First-principles data

* tetragonal CdSnAs₂ (110) grown on cubic AlSb (110): r²SCAN+rVV10 with HSE06 band edges VBM of CdSnAs₂ relative to AlSb -0.0592 eV, CBM of CdSnAs₂ relative to AlSb -1.42 eV
* cubic MgSe (100) grown on cubic La₂O₃ (110): r²SCAN+rVV10 with HSE06 band edges VBM of MgSe relative to La₂O₃ 1.46 eV, CBM of MgSe relative to La₂O₃ -0.917 eV
* β-SiB₃ (110) grown on tetragonal Ga₂AsP (001) [zincblende (100)]: r²SCAN+rVV10 with HSE06 band edges VBM of SiB₃ relative to Ga₂AsP -0.396 eV, CBM of SiB₃ relative to Ga₂AsP 0.0335 eV
* cubic Si (110) grown on cubic AlP (110): r²SCAN+rVV10 with HSE06 band edges VBM of Si relative to AlP 1.13 eV, CBM of Si relative to AlP -0.0187 eV; vs observed: the interface of AlP with Si: valence band offset = 1.35 eV (Si's edge is the higher)
* zircon-type TaBO₄ (110) grown on trigonal BaSb₂O₆ (11-20): r²SCAN+rVV10 with HSE06 band edges VBM of TaBO₄ relative to BaSb₂O₆ 0.773 eV, CBM of TaBO₄ relative to BaSb₂O₆ 1.20 eV
* tetragonal Bi₂O₂Se (101) grown on hexagonal CuScO₂ (10-10): r²SCAN+rVV10 with HSE06 band edges VBM of Bi₂O₂Se relative to CuScO₂ 0.568 eV, CBM of Bi₂O₂Se relative to CuScO₂ -2.14 eV
* I41/a CaWO4(001) on P-3m1 Ge2Sb2Te5(0001): r²SCAN+rVV10 with HSE06 band edges VBM of CaWO₄ relative to Ge₂Sb₂Te₅ -3.73 eV, CBM of CaWO₄ relative to Ge₂Sb₂Te₅ 1.52 eV
* hexagonal ZnO (11-20) grown on anosovite-type Ta₃N₅ (001), lattice match 2: r²SCAN+rVV10 with HSE06 band edges VBM of ZnO relative to Ta₃N₅ -1.31 eV, CBM of ZnO relative to Ta₃N₅ -1.02 eV
* rhombohedral NaHoS₂ (10-14) grown on cubic Si (100), lattice match 4: r²SCAN+rVV10 with HSE06 band edges (remark: 4f levels left out) VBM of NaHoS₂ relative to Si -2.18 eV, CBM of NaHoS₂ relative to Si -0.181 eV
* cubic GaAs (110) grown on cubic SrTe (100), lattice match 2: r²SCAN+rVV10 with HSE06 band edges VBM of GaAs relative to SrTe 0.401 eV, CBM of GaAs relative to SrTe -0.490 eV
* normal spinel MgIn₂S₄ (100) grown on tetragonal WO₃ (001): r²SCAN+rVV10 with HSE06 band edges VBM of MgIn₂S₄ relative to WO₃ 1.27 eV, CBM of MgIn₂S₄ relative to WO₃ 2.33 eV
* P4mm PbTiO3(100) on P63/mmc MoSe2(0001): r²SCAN+rVV10 with HSE06 band edges VBM of PbTiO₃ relative to MoSe₂ -0.611 eV, CBM of PbTiO₃ relative to MoSe₂ 0.846 eV
* trigonal CaSb₂O₆ (10-12) grown on orthorhombic InGaN₂ (010) [wurtzite (10-10)]: r²SCAN+rVV10 with HSE06 band edges VBM of CaSb₂O₆ relative to InGaN₂ -2.56 eV, CBM of CaSb₂O₆ relative to InGaN₂ 0.652 eV
* orthorhombic CaZrO₃ (001) grown on orthorhombic Sr₂Ta₂O₇ (010): r²SCAN+rVV10 with HSE06 band edges VBM of CaZrO₃ relative to Sr₂Ta₂O₇ 0.458 eV, CBM of CaZrO₃ relative to Sr₂Ta₂O₇ 1.73 eV
* orthorhombic GdScO₃ (100) grown on cubic KMgF₃ (110): r²SCAN+rVV10 with HSE06 band edges (remark: 4f levels left out) VBM of GdScO₃ relative to KMgF₃ 3.30 eV, CBM of GdScO₃ relative to KMgF₃ -0.215 eV
* tetragonal AlInP₂ (112) [zincblende (110)] grown on tetragonal CuInSe₂ (110), lattice match 2: r²SCAN+rVV10 with HSE06 band edges VBM of AlInP₂ relative to CuInSe₂ -0.434 eV, CBM of AlInP₂ relative to CuInSe₂ 1.01 eV